crystal, system, theory, remark, result, measured
isolated neutral Na–Bi atom pair, "Φ = V/VC, with VC the bare-nucleus Coulomb repulsion, lowest electronic state found", scalar-relativistic r²SCAN, not checked against measurements, screening function (0.25 Å apart) 0.166; screening function (0.3 Å apart) 0.128; screening function (0.35 Å apart) 0.101; screening function (0.4 Å apart) 0.0811; screening function (0.45 Å apart) 0.0655; screening function (0.5 Å apart) 0.0532, -
"Cu at the Ru/TiN coincidence phase boundary, (0001) plane of Ru against the N-terminated (111) plane of TiN", "solute on the most open Ru site, one per 1.01 nm², 16:13 cell match, 13.9° rotation, TiN strain 0.3% and 0.3%", r2SCAN, "not checked against measurements; an idealized interface, with no sites tried inside the TiN", segregation energy from a substitutional site in bulk Ru (negative if bound) -0.26 eV, -
amorphous InGaO_x (In/Ga = 3/1), "O atom (bonded to 3 In; 1.68 Å from the defect) at interstitial H (charge +1; as a hydroxyl; nearest metals Ga at 2.3 Å, In at 2.6 Å, In at 2.8 Å, In at 3.0 Å and In at 3.0 Å)", HSE06 on r²SCAN geometries, such values missed their lab check; a learned potential made the glass, quadrupole coupling C_Q of ¹⁷O 2.87 MHz, -
"MFM capacitor at 0 V (ferroelectric: tetragonal P4mm PbTiO3 (001), both electrodes: Pt (001))", "17 cation planes thick, ending in PbO, fcc Pt strained to fit the film, abrupt single-domain model, with La in place of all the outermost cations at its top interface, polarized toward the top interface", PBEsol on r²SCAN+rVV10 geometries, "not checked against measurements; carriers spilled into the film in r2SCAN+rVV10, so barriers and fields reflect a pinned band edge, not the interface", shift of the top interface's electron barrier from the stoichiometric interface's -1.13 eV, -
"bare Ru(0001) versus hydroxylated monoclinic ZrO2(-111), with 4.5 bridging OH per nm²", "initial uptake of RuO4 with no inhibitor, precursor at 10 Pa", transition-state theory on optB88-vdW//r²SCAN+rVV10 (no better than guessing on published processes), "r2SCAN+rVV10 missed its lab check on sticking probabilities; first steps on ideal surfaces, not a film's selectivity; the limits are for a further step that takes 1 s or no time; this approach missed its lab check on selectivity; uptake on Ru(0001) may be too high", lower limit of log10 of the uptake rate on Ru(0001) over that on ZrO2 (150 °C) 0.0; lower limit of log10 of the uptake rate on Ru(0001) over that on ZrO2 (250 °C) 1.8; lower limit of log10 of the uptake rate on Ru(0001) over that on ZrO2 (350 °C) 2.1; upper limit of log10 of the uptake rate on Ru(0001) over that on ZrO2 (150 °C) 5.5; upper limit of log10 of the uptake rate on Ru(0001) over that on ZrO2 (250 °C) 7.7; upper limit of log10 of the uptake rate on Ru(0001) over that on ZrO2 (350 °C) 9.2, -
c-boron nitride, "defect pair of a substitutional carbon impurity at the boron site and hydrogen in an interstitial position, charge state +1, C_3v symmetry", RPBE at r²SCAN's lattice, -, "bond length H-N (at the defect, 96-site cell, one k-point) 1.058 Å; distance H···N (to the nearest acceptor that the defect's H faces, 96-site cell, one k-point) 2.024 Å; bond length C-H (at the defect, 96-site cell, one k-point) 1.237 Å", -
W-site Nb in free-standing 2H-WTe2 single layer, -, dielectric-dependent range-separated hybrid r²SCAN, depends on the cell's size; such values missed their lab check, transition level above valence band (0/-1) 0.66 eV; transition level below conduction band (0/-1) 1.24 eV; transition level relative to the vacuum level (0/-1) -4.54 eV, -
glassy HfO2, "one Ne atom, diffusion bottleneck in a single cell, its center 1.56 Å from the closest atom of the guest-free glass, closest contact d(Ne–O) = 2.21 Å", r²SCAN on r²SCAN+rVV10 geometries, not checked against measurements; a learned potential made the glass; bonds of the glass change; the gas only turns or shifts at the saddle; a structure isn't fully relaxed, "barrier to diffusion (highest point of the easiest path through the glass, relative to the lowest site) 2.14 eV", -
the gas-phase dissociation GeCl2I → GeClI + Cl, -, CCSD(T)//ωB97X-D3(BJ), not checked against measurements, bond dissociation energy at 0 K 2.05 eV, -
amorphous InGaO_x (In/Ga = 1/2), "O atom (bonded to 1 In and 3 Ga at 1.86 to 2.28 Å), undefected host, quenched structure no. 1", HSE06 on r²SCAN geometries, such values missed their lab check; a learned potential made the glass, quadrupole coupling C_Q of ¹⁷O -3.92 MHz, -
the reactant complex of the gas-phase reaction Hf(CH3O)(MeCp)2(CH3) + Si(OH)(NH2)3 → Hf(OSi(NH2)3)(MeCp)2(CH3) + CH3OH, singlet; second reactant: a molecular model of a silanol on nitride; surface modeled: silicon nitride, ωB97M-V//ωB97X-D3(BJ), not checked against measurements, enthalpy at 298 K relative to the separated reactants -40.4 kJ/mol, -
ZrCl4 adsorbed on α-quartz SiO2(0001) with 9.7 × 10¹⁴ geminal silanols per cm², "not dissociated, surface concentration 0.70E14 cm-2", RPBE-D3//r²SCAN+rVV10, the same calculation in r2SCAN+rVV10 missed its lab check, adsorption energy (negative if bound) -0.70 eV, -
isolated neutral Y–In atom pair, "Φ = V/VC, with VC the bare-nucleus Coulomb repulsion, lowest electronic state found", scalar-relativistic r²SCAN, not checked against measurements, screening function (2.2 Å apart) 0.000116; screening function (2.4 Å apart) -1.97e-05; screening function (2.6 Å apart) -0.000103, -
(109)[010] STGB in C11b MoSi2, -, PBEsol, not checked against measurements, work of separation 3.97 J/m², -
gas-phase reaction LaCl2(OH) → LaCl2 + OH, -, a collision-limit estimate on ωB97M-V//PBE0-D3(BJ), not checked against measurements, log10 of an upper bound on the high-pressure rate constant in s⁻¹ (200 °C) -43.4; log10 of an upper bound on the high-pressure rate constant in s⁻¹ (300 °C) -32.9; log10 of an upper bound on the high-pressure rate constant in s⁻¹ (400 °C) -25.5, -
N dangling bond (backed by three Ga) near the interface of Al2O3 on GaN(0001), "1.1 Å into the GaN from interface 2, the N face, (000-1), of GaN against Al2O3, total charge 0, reaction: N• + H2 → N-H + H", r²SCAN+rVV10, "one path at one site in one model; the start was held apart, and is no minimum; the released atom ends up bonded, not free; a doubtful saddle; no saddle lies above both ends; not checked against measurements", forward barrier 0.00 eV, -
gas-phase reaction Al(CH3CH(CH3)O)(CH3)2 + Si(O)(OSiH3)2 → Al(OSi(OSiH3)2(OCH(CH3)2))(CH3)2, "second reactant: a molecular model of a silanone, which is an Si=O; surface modeled: silica", ωB97X-D3(BJ), "the new group bends back onto the metal, which a surface may not allow", "Al-O distance (broken bond, in the product) 4.06 Å; Al-O Mayer bond order (broken bond, in the product) 0.00; Al-O distance (new bond in the product) 1.72 Å; Al-O Mayer bond order (new bond in the product) 1.01; Si-O distance (new bond in the product) 1.63 Å; Si-O Mayer bond order (new bond in the product) 1.22", -
[Ti(C2H5NO2)(OH)3(H2O)2]+ in water, "distorted octahedral, singlet, ligand bound by 1 carboxyl O, protonated at amine N; ligand, in any protonation state: glycinate", ωB97M-V/SMD//B3LYP-D4 with no outer waters, -, Wiberg bond order from Ti to the ligand's carboxyl O 0.47; lowest Wiberg bond order from Ti to hydroxide 0.83; highest Wiberg bond order from Ti to hydroxide 1.05; lowest Wiberg bond order from Ti to water 0.22; highest Wiberg bond order from Ti to water 0.27, -
Si-terminated MnP-type NiSi(001) under a thin melt-quenched TiN layer, "coverage 45 atoms/nm², average of 2 configurations, as-cut spacing of 0.59 Å between the top substrate layer and the next (Ni) layer, 103 Å² surface cell", r2SCAN, a learned potential made the layer; the bare face reconstructs in this cell, mean Ni-N bond length between added atoms and the substrate 2.12 Å; mean Ni-Ti bond length between added atoms and the substrate 2.92 Å; mean Si-N bond length between added atoms and the substrate 1.86 Å; mean Si-Ti bond length between added atoms and the substrate 2.74 Å, -
amorphous InGaZnO4 of low density (5.53 g/cm³), "In atom (bonded to 6 O; 2.72 Å from the defect) at interstitial H (charge +1; as a hydroxyl; nearest metals Zn at 2.4 Å, In at 2.6 Å, In at 2.7 Å, Ga at 2.9 Å and In at 3.4 Å)", r2SCAN, "such values missed their lab check, which had only other elements; a learned potential made the glass; includes a lasting rearrangement of the glass", quadrupole coupling C_Q of ¹¹⁵In 299 MHz; field-gradient asymmetry η 0.80, -
"breakup of surface-bound CH3CH2CH3 into surface-bound CH3CHCH3 and H fragments on (021)-oriented, Si-terminated C49 TiSi2 (crystal axes chosen so that a < c < b)", -, r²SCAN+rVV10//rev-vdW-DF2, not checked against measurements, reaction energy (each species adsorbed separately) -0.53 eV, -
single Au adatom on a free-standing pristine 1H-MoTe2 monolayer, -, r²SCAN+rVV10, not checked against measurements, barrier to pass through the sheet from where it lands 1.95 eV, -
aqueous-phase ligand exchange [Zn(H2O)6]²⁺ + SO4²⁻ → [Zn(SO4)(H2O)5] + H2O, "ligand, in any protonation state: sulfate", ωB97M-V/SMD//B3LYP-D4 with 12 explicit outer waters, this method missed its lab check; the method's mean absolute error on like measurements is 1.8 log units, log10 of the binding constant at 25 °C 3.3; standard Gibbs energy of reaction at 25 °C -18.9 kJ/mol, -
gaseous HfF4(NH3), name: amminetetrafluorohafnium, B2GP-PLYP-D3(BJ)//ωB97X-D3(BJ), not checked against measurements, vertical ionization energy 13.13 eV; adiabatic ionization energy (the cation is in loosely held pieces) 10.49 eV, -
4H-silicon carbide, "substitutional chromium impurity at the silicon site, Wyckoff 2b site, 4-fold coordinated by C, mean neighbour distance 1.89 Å", HSE06, less sure for a partly filled d or f shell; the host's gap may be too narrow; this method missed its lab check, transition level above valence band (0/-1) 2.37 eV; transition level below conduction band (0/-1) 0.77 eV, "SiC (4H, P63mc): defect level below the conduction band = 0.18 eV (for Cr, acceptor), defect level below the conduction band = 0.74 eV (for Cr, acceptor, deep Cr3 level, DLTS)"
gas-phase reaction Si(OMe)3(StBu) → Si(OMe)3 + StBu, -, ωB97M-V//PBE0-D3(BJ), not checked against measurements, bond dissociation enthalpy at 298 K 403.7 kJ/mol; Gibbs energy of reaction at 298 K and 1 bar 345 kJ/mol; Gibbs energy of reaction at 500 K and 1 bar 304 kJ/mol; Gibbs energy of reaction at 700 K and 1 bar 263 kJ/mol, -
solid Ga(py)Cl2H, P-1 molecular crystal with 4 formula units in the primitive unit cell, PBE0-D4//rev-vdW-DF2, the same calculation in rev-vdW-DF2 missed its lab check on differences between like compounds, static sublimation energy (no vibrations) 115.5 kJ/mol; sublimation enthalpy at 298 K (estimated as the static energy minus 2RT) 110.5 kJ/mol; D4 dispersion part of the static sublimation energy 89.4 kJ/mol, -
c-boron arsenide, "substitutional phosphorus impurity at the boron site, net charge +2 e", PBEsol (partly with r²SCAN force constants) + T-matrix, "not checked against measurements; from a small supercell, whose images affect the defect strongly", resonant phonon-scattering frequency 4.0 THz, -
an extra Co atom in porous organosilicate glass (SiCOH) with two methyl groups to three Si, "charge +1, Fermi level at mid-gap, mean over cells' lowest sites", PBEsol on r²SCAN geometries, not checked against measurements; the glass is a bond-switching model, solution energy (against bulk Co) 3.68 eV; solution energy (against a free Co atom) -2.14 eV, -
"amorphous mixed oxide of indium, gallium and zinc in the atomic proportions 3:2:1", metal atom (of those within 4 Å) whose 1s level changes most at an O vacancy (charge +2), LAK ΔSCF on r²SCAN geometries, "not checked against measurements; a learned potential made the glass; without the cell's charged background, about 0.2 eV higher per unit of positive charge", "core-level In 3d binding-energy shift (relative to its element's mean in the defect-free film, mean over 4 sites where that is In) 0.41 eV; core-level In 3d binding-energy shift (relative to its element's mean in the defect-free film, lowest of 4 sites where that is In) 0.21 eV; core-level In 3d binding-energy shift (relative to its element's mean in the defect-free film, highest of 4 sites where that is In) 0.66 eV", -
interstitial H in amorphous In-Ga-Zn oxide (In:Ga:Zn = 2:1:1), "171-atom sample no. 4, Fermi level at the conduction band minimum, against ½H2", DD-PBE0, a learned potential made the glass; not checked against measurements; includes a lasting rearrangement of the glass, "formation energy at the most stable site (charge -1, as a hydroxyl beside two trapped electrons) -0.29 eV", -
polar orthorhombic HfO2 (space group 29) with cation-site Mg at 3.12% and compensating O vacancies on 1.56% of the O sublattice, "(001) film, biaxial strain ε = +2%, one quasi-random cation arrangement in a Hf31MgO63 cell", r2SCAN, not checked against measurements, mean static permittivity (at fixed strain) 24.0; static permittivity normal to the film (at fixed strain) 24.8; mean optical permittivity 4.61; static permittivity along the long axis a (at fixed strain) 20.0; static permittivity along b (at fixed strain) 27.2; static permittivity along the polar axis c (at fixed strain) 24.8, -